Calculated properties

- hexagonal Na2Be2SbAs (P-6m2), 1/1 SL: DFT (PBEsol) me* 0.46 m_e